Computed values

AlCuH₄ (Cmmm, orthorhombic), (100) slab, 11.8 Å film | PBE | D(E) averaged from about 0.2 eV below to about 0.2 eV above E_F 0.062 states/eV per atom